{"formula": "splitting of cyclo[C(CH2CH3)(O)CHCHCHCH] into an ethylcyclopentadienyl ligand and atomic oxygen (all adsorbed) on the (10-15) face of ruthenium", "xc": "optB88-vdW//rev-vdW-DF2", "remark": "not checked against measurements", "reaction energy for separately adsorbed reactants and products [eV]": -1.36}
{"formula": "(110) surface of molybdenum carrying 3.6 Cl per nm² on the terrace", "case": "etch step *MoCl2 + *Cl → MoCl3(g) (the Mo is an adatom, and takes Cl from the terrace), 1.12 nm² supercell", "xc": "rev-vdW-DF2//r²SCAN+rVV10", "remark": "not checked against measurements; other bonds change too", "ΔE_rxn before desorption of the products [eV]": 1.13}